DFT (LDA) run on Ga4PSb3 [Pmm2], on the lattice of In4PSb3 finished: density of states within about 0.2 eV of the Fermi energy = 0.049 states/eV per atom
DFT-PBE run on niobium dioxide [#141] finished: density of states within about 0.2 eV of the Fermi energy = 0.254 states/eV per atom